* Mg4IrZn (space group I4/m), Ag substituting for Ir, 1 in 10: PBEsol (remark: doubtful) substitution energy 0.79 eV
* PdSn5 (space group Fmmm), Au substituting for Pd, 1 in 4: HSE06 (remark: doubtful: it includes the strain energy of another functional's geometry) substitution energy 1.09 eV
* tetragonal KNaLaNbO5 (space group P4/nmm), niobium-site tin, 1 in every 4 substituted: r²SCAN substitution energy 7.26 eV
* rock-salt ScSe (space group Fm-3m), scandium-site zinc, 1 in every 16 substituted: rMS-RPBEl (remark: doubtful: it includes the strain energy of another functional's geometry) substitution energy 2.09 eV
* hexagonal Y5Ge3 (space group P6_3/mcm), germanium-site silver, 1 in every 12 substituted: vdW-DF2 (remark: doubtful: it includes the strain energy of another functional's geometry) substitution energy 1.71 eV
* tetragonal Hf3Te2 (space group I4/mmm), hafnium-site copper (13-fold site), 1 in every 15 substituted: PET-OMat-S (machine-learned potential) (remark: doubtful: it includes the strain energy of another functional's geometry) substitution energy 1.44 eV
* L12 PdCu3 (space group Pm-3m), palladium-site zirconium, 1 in every 8 substituted: SevenNet-0 (machine-learned potential) substitution energy 0.47 eV
* monoclinic HfSn3S5Se3 (space group Cm), selenium-site iodine (site 2 of 3), 1 in every 6 substituted: LDA (remark: doubtful: it includes the strain energy of another functional's geometry) substitution energy -0.50 eV
* monoclinic In3AlAs2Sb2 (space group Cm), antimony-site silicon (site 1 of 4), 1 in every 8 substituted: PET-MAD-S 1.6 (machine-learned potential) substitution energy 1.00 eV
* hexagonal Ti4SnBiN2 (space group P-6m2), bismuth-site arsenic, 1 in every 4 substituted: PBEsol (remark: doubtful) substitution energy -1.26 eV
* cubic MgRhPdZn (space group F-43m), magnesium-site indium, 1 in every 8 substituted: BEEF-vdW (remark: doubtful) substitution energy 0.32 eV
* orthorhombic NbMo2ReS8 (space group Pmm2), sulfur-site fluorine (next to 1 Mo and 2 Nb), 1 in every 16 substituted: HSE06+D3(BJ) substitution energy -1.73 eV
* tetragonal TaPd6Al (space group P4/mmm), palladium-site indium (next to 4 Al and 8 Pd), 1 in every 24 substituted: rev-vdW-DF2 (remark: doubtful: it includes the strain energy of another functional's geometry) substitution energy 1.09 eV
* AgGaTe2 (space group R3m), S substituting for Te (next to 1 Ag and 3 Ga), 1 in 14: r²SCAN substitution energy 0.07 eV
* Ga7AlP2As6 (space group R3m), Ge substituting for Ga (site 6 of 7), 1 in 21: r²SCAN substitution energy 1.82 eV
* orthorhombic BaCa2MgSe4 (space group Cmcm), selenium-site chlorine (next to 4 Ca), 1 in every 16 substituted: r2SCAN+SOC (remark: doubtful: it includes the strain energy of another functional's geometry) substitution energy 0.37 eV
* tetragonal SrMg5Y4 (space group P4/mmm), yttrium-site lanthanum (next to 8 Mg and 6 Y), 1 in every 16 substituted: PBEsol substitution energy 0.06 eV
* NiAs-type AlP (space group P63/mmc), N substituting for P, 1 in 24: MACE-MPA-0 (machine-learned potential) substitution energy -0.38 eV
* trigonal Ni2In3 (space group P-3m1), nickel-site lithium, 1 in every 12 substituted: MACE-MPA-0 (machine-learned potential) substitution energy 0.04 eV
* tetragonal La2BiO2 (space group I4/mmm), oxygen-site boron, 1 in every 10 substituted: r²SCAN substitution energy 8.35 eV
* enargite-type Cu3PSe4, phosphorus-site silicon, 1 in every 4 substituted: r2SCAN+rVV10 substitution energy -1.27 eV
* arsenopyrite-type IrN2, iridium-site silver, 1 in every 16 substituted: r²SCAN (remark: doubtful) substitution energy 3.26 eV
* Ag2Sn (space group P-62m), Pb substituting for Ag (13-fold site), 1 in 18: HSE06 substitution energy 0.57 eV
* MgNi2P2 (space group I4/mmm), Al substituting for Ni, 1 in 10: MS-PBEl (remark: doubtful: it includes the strain energy of another functional's geometry) substitution energy 1.27 eV
* orthorhombic NiSi (space group Pmmn), silicon-site bismuth, 1 in every 16 substituted: PBEsol substitution energy 3.60 eV
* tetragonal Sc4ZrRh5 (space group P4/mmm), zirconium-site hafnium, 1 in every 4 substituted: r²SCAN substitution energy -0.24 eV
* monoclinic Bi2Se3O10 (space group C2/c), selenium-site arsenic (3-fold site), 1 in every 6 substituted: PBEsol substitution energy 0.00 eV
* Cu3Au-type TaIr3, iridium-site platinum, 1 in every 24 substituted: PBEsol substitution energy 0.00 eV
* Cu17In2 (space group R-3m), Li substituting for Cu (14-fold site), 1 in 34: r2SCAN+rVV10 (remark: doubtful: it includes the strain energy of another functional's geometry) substitution energy -0.38 eV
* HfZrGe2As2 (space group P4mm), P substituting for As (5-fold site), 1 in 8: PET-OMat-S (machine-learned potential) substitution energy -0.09 eV
* Ca5Sb3 (space group P63/mcm), In substituting for Sb, 1 in 12: LDA substitution energy 1.70 eV
* cubic MgRuIrGe (space group F-43m), magnesium-site calcium, 1 in every 8 substituted: r²SCAN (remark: doubtful) substitution energy 1.28 eV